trigonal Co4Cu3 (space group P3m1), sheared by +1.5% between the [1-100] and [11-20] axes
functional: GGA-PBEsol
calculated band gap: 0.00 eV

monoclinic MnCoFe2 (space group C2/m)
functional: GGA-PBEsol
remark: doubtful
calculated band gap: 0.00 eV

Rb2PbCdCl6 (space group P4/mmm), at 1.5 GPa
functional: HSE06@PBE
calculated band gap: 1.62 eV

rhombohedral Pt2Ga3Sn (space group R3m)
functional: optB88-vdW
calculated band gap: 0.00 eV

Mg2TiGeO6 (space group R3)
functional: HSE06 hybrid DFT
calculated band gap: 4.82 eV

Li2PdAl (space group F-43m)
functional: WC
calculated band gap: 0.00 eV

Mg3SSe2 (space group P3m1)
functional: HSE06@PBE
calculated band gap: 3.49 eV

SnGeBi4Te8, nanosheet, uniaxial strain εxx = -1%, x ∥ shortest lattice vector
functional: GGA-PBE
calculated band gap: 0.52 eV

WSnS3Se, nanosheet
functional: HSE03
calculated band gap: 0.00 eV

3R-molybdenum(IV) sulfide, +1.2% axial strain in the [11-20] direction
functional: HSE06@PBE
calculated band gap: 1.22 eV

orthorhombic InB2Sb3 (space group Imm2)
functional: PBE+D3
calculated band gap: 0.00 eV

orthorhombic carbon (space group Fmmm), -1% axial strain in the [100] direction
functional: HSE06 hybrid DFT
calculated band gap: 0.00 eV
lab value: unstrained C (phase not stated): band gap 5.4 eV

orthorhombic W2MoSi6 (space group C222)
functional: HSE06 hybrid DFT
calculated band gap: 0.33 eV

Ca2CuO2Br2, sheet, +1.6% biaxial strain in its plane
functional: r2SCAN meta-GGA
calculated band gap: 0.00 eV

Ba2TiNbO6 (space group P4/mmm)
functional: PBEsol+U
calculated band gap: 0.00 eV

tetragonal YSc2InN4 (space group P4mm), -0.75% biaxial strain parallel to (001)
functional: GW (G0W0 from PBE)
calculated band gap: 1.14 eV